First-principles data

Ru(0001)/a-SiO2/Ru(0001) (+1.1 O/nm²), O atom (bonded to 1 Si at 1.57 Å and 1 La at 2.19 Å with an angle of 148°; bonded to the added La; 3.7 Å into the amorphous SiO2 from the electrode's outer plane) at La on Si's site (2.8 Å into the amorphous SiO2 from the electrode's outer plane) in a stack
functional: PBEsol ΔSCF on r2SCAN geometries
remark: atoms' shifts narrowly missed their lab check; one small model of the interface
O 1s core-level shift relative to the same atom in the defect-free structure: -1.86 eV
contribution of initial-state effects to the oxygen 1s XPS shift compared with the same atom without the defect: -1.34 eV
O 1s ΔBE, final-state part (with defect minus without, same atom): -0.52 eV